Within DFT (r2SCAN), Ta4IrPdNi2Si8 [Cm] is found to have a density of states within about 0.4 eV of the Fermi level of 0.391 states/eV per atom and an energy of mixing from Ta2PdNiSi4 and Ta2IrNiSi4 in the Pm structure of 9.208 meV/atom.